According to r2SCAN+rVV10//rev-vdW-DF2, TiSi(110) surface (Pnma) (outer planes as cut: Ti/Si/Si/Ti at depths of 0.0/0.4/0.7/1.1 Å, axes: 6.5 × 3.6 × 5.0 Å) (remark: not checked against measurements) has an E_vac − EF of 4.13 eV.
According to RPBE//rev-vdW-DF2, the (100) surface of Ni2Si (Pnma) (outer planes as cut: Si/Si/Ni/Ni at depths of 0.0/0.4/0.6/1.2 Å, axes: 5.0 × 3.7 × 7.0 Å) (remark: not checked against measurements) has an E_vac − EF of 4.62 eV. As measured, Ni2Si (Pnma) has a work function of 4.9 eV.
According to r2SCAN+rVV10, Mo-alloyed Ru(0001), with a top-layer Mo fraction of 0.25 (remark: the added element's arrangement is assumed) has an E_vac − EF of 5.12 eV.
At the r2SCAN+rVV10 on rescaled PBEsol geometries level, WSi₂(530) surface (C11b structure, unreconstructed, vicinal to (110)) (remark: not checked against measurements) shows an E_vac − EF of 4.65 eV.